{"formula": "Mo(110) (clean surface)", "case": "surface Mo atom (bonded to 10 Mo, and to Si of the adsorbate; level with the adsorbate-free surface's top heavy atom; one of 2 alike) beside the adsorbed product of the step SiMe3* → SiMe2* + Me* (earlier: SiMe3(NMe2) dissociates at its bond to NMe2), adsorbate coverage of 0.89 per nm²", "xc": "r²SCAN+rVV10", "remark": "the product may have lower forms", "smallest bonded Mo–Mo distance [Å]": 2.65, "d_max(Mo–Mo) [Å]": 3.21, "bond length between surface Mo and adsorbate Si [Å]": 2.51}